DFT results

N2H4 adsorbed on hydroxylated m-HfO2(-111), 2.3 terminal + 2.3 bridging OH nm⁻², non-dissociative adsorption, θ = 0.76 nm⁻² by RPBE-D3//r2SCAN+rVV10 (remark: not checked against measurements) -> electronic adsorption energy ΔE_ads, exothermic negative -1.53 eV
NF3 adsorbate on non-crystalline SiO2 with an areal density of 4.1 OH groups per nm², non-dissociative adsorption, θ = 0.69 nm⁻² by RPBE-D3//r2SCAN+rVV10 (remark: the same calculation in r2SCAN+rVV10 missed its lab check; one small patch, and a learned potential made the glass; the surface is metastable, as it has a lower form; at best metastable, as a reacted form is lower in r2SCAN+rVV10) -> electronic adsorption energy ΔE_ads, exothermic negative -0.13 eV
NEt3 adsorbed on Si(100)-(2×1), with one H on each dimer atom, non-dissociative adsorption, θ = 0.85 nm⁻² by rev-vdW-DF2//r2SCAN+rVV10 (remark: not checked against measurements) -> electronic adsorption energy ΔE_ads, exothermic negative -0.40 eV
HNMe2 adsorbed on fluorinated α-Al2O3(0001), with 15.3 bridging F per nm², non-dissociative adsorption, θ = 0.73 nm⁻² by RPBE-D3//r2SCAN+rVV10 (remark: not checked against measurements) -> electronic adsorption energy ΔE_ads, exothermic negative -0.28 eV